Simulation summary

Calculations on an Au–F defect pair (Au<sub>Si</sub>–F<sub>i</sub>) in diamond cubic Si (charge +1, spin 1/2, about Cs symmetry, nucleus: Si with 4 Si at 2.34 to 2.35 Å, 3.72 Å from the atom with the most spin) with DD-PBE0 on HSE06 geometries yield a net unpaired spin inside the atomic Voronoi polyhedron of 0.053 electrons. With r2SCAN on HSE06 geometries, we obtain for a Ti–vacancy defect pair (Ti<sub>Si</sub>–V<sub>C</sub>) in 4H-SiC in P6<sub>3</sub>mc (4H polytype, charge +1, spin 1/2, on the hexagonal site of C and the quasi-cubic site of Si, about Cs symmetry, nucleus: Si with 3 C at 1.85 to 1.88 Å, 3.0 Å from the atom with the most spin, mean of 2 alike) a net unpaired spin inside the atomic Voronoi polyhedron of 0.065 electrons.